At the PBE0-D3(BJ)/SMD//B3LYP-D4 level, H2O2-mediated Hf–O bond scission in the HfO2 model cluster Hf(OH)2F-OHf(OH)3 in water without cleavage of the etchant's O–O bond (3 further explicit waters, etchant at 1 mol/L, a path on which the metal first binds the new group) (remark: this method missed its lab check; in ωB97M-V/SMD it lies below a neighboring minimum, so is no barrier from that side; includes the metal's uptake of water; the metal may hold too few waters; forms with a further bridge, which can be much lower, were left out) shows a free energy of the hydrogen-transfer transition state TS2 with respect to the isolated reactants at 25 °C of -65.0 kJ/mol and a Gibbs energy of the fourth transition state relative to the separated reactants (Hf-O forms and H transfer, 25 °C) of -51.1 kJ/mol.
According to ωB97M-V/C-PCM//B3LYP-D4, the aqueous cleavage of the Si-O bond of SiF2-O in the ring SiF2O(SiH2O)4 (a cluster model of SiO2) by water (3 further explicit waters, in pure water, associative path) (remark: this method missed its lab check; in ωB97M-V/SMD it lies below a neighboring minimum, so is no barrier from that side) has a free energy of the hydrogen-transfer transition state TS2 with respect to the isolated reactants at 25 °C of 31.1 kJ/mol, a ΔG(TS3, H transfer) vs. separated reactants at 25 °C of 42.2 kJ/mol and a G(TS4) − G(separated reactants) for Si-O cleavage at 25 °C of 45.6 kJ/mol.
At the LC-ωPBE-D3(BJ)/SMD//B3LYP-D4 level, the rupture of the Si–N linkage of Si(NH2)3-N(SiH3)2, a molecular model of silicon nitride, by HF together with acetic acid in aqueous medium (3 further explicit waters, etchant at 1 mol/L, its parts already together, associative path) (remark: this method missed its lab check; in ωB97M-V/SMD it lies below a neighboring minimum, so is no barrier from that side) shows a free energy of the hydrogen-transfer transition state TS2 with respect to the isolated reactants at 25 °C of -53.2 kJ/mol and a free energy of the H-transfer transition state TS4 relative to the isolated reactants at 25 °C of -63.8 kJ/mol.
According to ωB97M-V/C-PCM//B3LYP-D4, aqueous acid attack by H3O⁺ on cluster-modeled GaAs (Ga(OH)2(H2O)-AsH2) with hydrolytic Ga-As bond rupture (4 further explicit waters, etchant at 1 mol/L, hydrolysis) (remark: this method missed its lab check; no saddle was found, so a constrained structure stands in for it; in ωB97M-V/SMD it lies below a neighboring minimum, so is no barrier from that side; includes the metal's uptake of water; the metal may hold too few waters) has a G(TS2) − G(separated reactants) for the Ga–As bond-breaking step at 25 °C of 8.2 kJ/mol.
At the ωB97M-V/SMD//B3LYP-D4 level, the aqueous cleavage of the Si-N bond of Si(NHSiH3)2F-NHSiH3 (a cluster model of silicon nitride) by HF with acetic acid (3 further explicit waters, etchant at 1 mol/L, its parts already together, associative path) (remark: this method missed its lab check; in ωB97M-V/SMD it lies below a neighboring minimum, so is no barrier from that side) shows a free energy of the hydrogen-transfer transition state TS2 with respect to the isolated reactants at 25 °C of 17.7 kJ/mol.
At the DLPNO-CCSD(T)/CBS//B3LYP-D4 plus ωB97M-V/SMD solvation level, aqueous acid attack by H3O⁺ on cluster-modeled SiO2 (Si(OH)2F-OSi(OH)3) with hydrolytic Si-O bond rupture (3 further explicit waters, etchant at 1 mol/L, associative path) (remark: this method missed its lab check; in ωB97M-V/SMD it lies below a neighboring minimum, so is no barrier from that side; probably too high, as the hydronium must stay beside the bond) shows a free energy of the hydrogen-transfer transition state TS2 with respect to the isolated reactants at 25 °C of 81.2 kJ/mol, a ΔG(TS3, H transfer) vs. separated reactants at 25 °C of 91.0 kJ/mol and a G(TS4) − G(separated reactants) for Si-O cleavage at 25 °C of 83.7 kJ/mol.
At the DLPNO-CCSD(T)/CBS//B3LYP-D4 plus ωB97M-V/SMD solvation level, the aqueous cleavage of the Ge-O bond of Ge(OH)3-OSiH3 (a cluster model of SiGe's oxide) by HF with H3O⁺ (3 further explicit waters, etchant at 1 mol/L, its parts already together, associative path) (remark: this method missed its lab check; in ωB97M-V/SMD it lies below a neighboring minimum, so is no barrier from that side) shows a free energy of the hydrogen-transfer transition state TS2 with respect to the isolated reactants at 25 °C of 37.2 kJ/mol.
At the ωB97M-V/SMD//B3LYP-D4 level, HF2⁻-mediated Si–O bond breaking with NH4⁺ participation in the SiO2 model compound Si(OH)3-OSiH3 in water (3 further explicit waters, etchant at 1 mol/L, its parts already together, associative path) (remark: this method missed its lab check; in ωB97M-V/SMD it lies below a neighboring minimum, so is no barrier from that side) shows a free energy of the hydrogen-transfer transition state TS2 with respect to the isolated reactants at 25 °C of 32.2 kJ/mol.